Calculated properties

Task: estimate the DFT-LDA result for HfRhPdCu in Pmmm.
Answer: density of states within about 0.2 eV of the Fermi energy 0.199 states/eV per atom and ⟨vF⟩ 3.678 10⁵ m/s

Q: What does DFT-LDA give for CuAlSTe in I212121?
A: The calculated bandgap is 0.71 eV.

Task: estimate the vdW-DF result for Pt6Zn2N in P4/mmm (remark: doubtful: it includes the strain energy of another functional's geometry).
Answer: enthalpy of formation 0.02 eV atom⁻¹

Task: estimate the HSE06 hybrid DFT result for Mg3Se2Te in Imm2.
Answer: calculated bandgap 2.92 eV

Task: estimate the MN15-L result for NbIrTiAl in F-43m (remark: not the ground state).
Answer: magnetic moment per atom 0.75 μB/atom

Task: estimate the HISS result for Au2AgZn in P4/mmm (at 6 GPa).
Answer: density of states within about 0.2 eV of the Fermi energy 0.226 states/eV per atom and ⟨vF⟩ 12.79 10⁵ m/s

Task: estimate the N12-SX result for Sc3GaN4 in Cmmm (-1.5% biaxial strain in the (010) plane, other dimensions held).
Answer: calculated bandgap 1.53 eV

Task: estimate the HSE06 hybrid DFT result for AgSbS in C2/m (at 1.5 GPa) (remark: doubtful: this method may have relaxed the cell to another structure than the given one).
Answer: calculated bandgap 0.59 eV

Task: estimate the TASK result for HfW2TiO8 in Imm2 (on the lattice of HfZr2TiO8).
Answer: magnetic moment per atom 0.17 μB/atom

Q: What does r2SCAN meta-GGA give for Cs5K3S2Se2 in Cm (+2.4% uniaxial strain along [100], other dimensions held)?
A: The strain-induced change in total energy is 1.588 meV/atom and the axial stress under uniaxial loading (tensile positive) is 0.472 GPa.

Task: estimate the DFT (PBEsol) result for Y2MoO6 in I-42m (remark: without LO-TO splitting).
Answer: highest-frequency Γ mode without LO–TO splitting 950 cm⁻¹

Q: What does HSE06 hybrid DFT give for Pb3Ga3Ge2SbO14 in P321?
A: The calculated bandgap is 3.89 eV.

Q: What does HSE12s give for SrTaIr in P4/nmm?
A: The bulk modulus B0 is 54 GPa.

Task: estimate the WC result for Ga3AlN3As in P3m1.
Answer: calculated bandgap 0.00 eV

Q: What does DFT (PBEsol) give for Y2CoPtC in P4/mmm?
A: The cell volume per atom is 17.1 A^3/atom.

Task: estimate the MACE-MPA-0 (machine-learned potential) result for Nb2WO8 in Cm.
Answer: cell volume per atom 14.6 A^3/atom